DFT results

crystal & symmetry & functional & result \\
\hline
Ba₂Pd₆CuSb & C2/m & r2SCAN & computed E_g^SOC 0.00 eV \\
NaLiTe & Pnma & r2SCAN+rVV10 & energy separation between the two highest valence bands 0.03 eV \\
Li₈PuS₆ & R-3 & r2SCAN & density-of-states mass of conduction electrons 12 m_e; 300 K effective density of conduction-band states N_C 1e+21 per cm³; energy separation to the next conduction band of the same spin 0.16 eV; spin splitting between the conduction band edges 1.16 eV; hole effective mass 2.1 m_e; DOS effective mass m*_DOS (holes) 1.3 m_e \\
ScFeRh₁₄ & P4/mmm & r2SCAN & DOS at E_F 1.08 per eV per atom \\
Pt₂TaGa & P4/mmm & r2SCAN & 5d-projected electron count per Pt site in the occupied bands 8.9; band center ε_5d − E_F of occupied Pt states -4.44 eV; 5d-projected electron count per Ta site in the occupied bands 4.0; band center ε_5d − E_F of occupied Ta states -2.99 eV; 4s-projected electron count per Ga site in the occupied bands 1.1; band center ε_4s − E_F of occupied Ga states -8.25 eV \\
Ba2CdZnO2Se2 & P3m1 & HSE06 & computed energy band gap 2.7 eV \\
Mn₂Cl₃F & C2/m & r2SCAN+U+rVV10 & hole eff. mass (b direction) 0.85 m_e; effective hole mass along a direction 14° from the a axis 44 m_e \\
TlCuRuCl₆ & P2₁ & r2SCAN+rVV10 & density-of-states mass of conduction electrons 7.6 m_e; 300 K effective density of conduction-band states N_C 5.2e+20 per cm³; energy separation to the next conduction band of the same spin 0.00 eV; spin splitting between the conduction band edges 1.34 eV; hole effective mass 4.6 m_e; DOS effective mass m*_DOS (holes) 4.9 m_e \\
alpha-manganese(II) pyrovanadate & P-1 & r2SCAN+U shifted to the HSE06 gap & n(589 nm) at 52° from the b axis 2.37; 589 nm refractive index for polarization 33° off the c-axis 2.62; refractive index at 589 nm in a direction 38° from the a axis 2.72 \\
strontium gadolinium tantalate (Sr₂GdTaO₆) & C2/m & r2SCAN & formation energy relative to the convex hull 10 meV per atom; atomisation energy per atom 6.67 eV atom⁻¹; density 7.02 g/cc; formation energy with SOC -3.408 eV atom⁻¹ \\
Na₈CeO₆ & R-3 & r2SCAN & Na–O nearest-neighbor distance 2.26 angstrom; Ce–O nearest-neighbor distance 2.31 angstrom \\
YPdGe2 & R-3m & r2SCAN & ⟨V_Bader⟩(Y) 16.0 Å³; ⟨V_Bader⟩(Pd) 19.7 Å³; ⟨V_Bader⟩(Ge) 20.6 Å³ \\
SrMnGaP & P4/nmm & r2SCAN+rVV10 & bulk modulus B 51 GPa \\
Zr3CoP2 & Pnma & r2SCAN & 4d-projected electron count per Zr site in the occupied bands 3.2; band center ε_4d − E_F of occupied Zr states -2.51 eV; 3d-projected electron count per Co site in the occupied bands 8.0; band center ε_3d − E_F of occupied Co states -2.15 eV; 3p-projected electron count per P site in the occupied bands 3.8; band center ε_3p − E_F of occupied P states -4.50 eV \\
RbYZnSe₃ & Cmcm & HSE06 & computed energy band gap 3.0 eV \\
CaPd₆Sn₄ & P-6m2 & r2SCAN & Pd–Sn nearest-neighbor distance 2.62 angstrom; Ca–Sn nearest-neighbor distance 3.27 angstrom \\